Calculated properties

ZrRuSi in Cc, neutral Ru-on-Zr antisite (11-fold site), 36-atom cell, from the pure elements by rMS-RPBEl (remark: doubtful: it includes the strain energy of another functional's geometry) => energy of formation 2.15 eV
Al1 Sc2 Y1 in P4/mmm, neutral Al_Y, 32-atom supercell, elemental reference states by WC (remark: doubtful: it includes the strain energy of another functional's geometry) => energy of formation 0.08 eV
Au1 Cu2 Sn3 in P6₃/mmc, neutral Au_Cu, 36-atom supercell, elemental reference states by PBEsol => energy of formation -0.19 eV
TiNb3 in Fm-3m, neutral Nb vacancy (next to 8 Nb), 32-atom cell, Ti-rich by r²SCAN (remark: doubtful) => energy of formation 1.55 eV
Ag1 Al8 Ni6 Pt1 in Cmmm, neutral Ni_Al (8-fold site), 32-atom supercell, elemental reference states by HSE06 (remark: doubtful: it includes the strain energy of another functional's geometry) => energy of formation 1.50 eV
FePt3Ni2 in Cmmm, neutral Ni-on-Pt antisite (next to 2 Fe, 6 Ni and 4 Pt), 36-atom cell, from the pure elements by HSE06 (remark: doubtful: it includes the strain energy of another functional's geometry) => energy of formation -0.75 eV
Mo2 S10 Ta2 W1, neutral V_S (next to 3 Mo) in a sheet, 30-atom supercell, elemental reference states by PET-OMat-S (machine-learned potential) => energy of formation 3.19 eV
YCuF6 in R-3, neutral Y-on-Cu antisite, 32-atom cell, from the pure elements by r2SCAN+D3(BJ) => energy of formation -10.08 eV
Ag1 Ba1 La1 S3 in P2₁/m, neutral V_La, 24-atom supercell, elemental reference states by PBEsol => energy of formation 7.98 eV
Pb6 S3 Se2 Te1 in P-3m1, neutral Se_S (site 2 of 2), 36-atom supercell, elemental reference states by r²SCAN => energy of formation 0.02 eV
Mg5 O6 V1 in C2/m, neutral Vac_Mg (site 1 of 3), 36-atom supercell, elemental reference states by r2SCAN+D3(BJ) => energy of formation 2.34 eV
Ag2HgGeTe4 in I-4, neutral Hg vacancy, 32-atom cell, from the pure elements by SevenNet-0+D3(BJ) (machine-learned potential) => energy of formation 0.65 eV
O1 Se2 Sn1 Y1 in P4/nmm, neutral Se_Sn, 30-atom supercell, elemental reference states by LDA (remark: doubtful: it includes the strain energy of another functional's geometry) => energy of formation 1.29 eV
As2 Cs2 Hg1 K2 in R-3m, neutral V_Cs, 28-atom supercell, elemental reference states by LDA (remark: doubtful: it includes the strain energy of another functional's geometry) => energy of formation 1.76 eV
PdCuIn4 in I422, neutral Cu vacancy, 24-atom cell, from the pure elements by WC (remark: doubtful: it includes the strain energy of another functional's geometry) => energy of formation 0.49 eV
Cu4 Si2 Y3 in C2/m, neutral V_Y (site 1 of 2), 27-atom supercell, elemental reference states by PBEsol => energy of formation 3.99 eV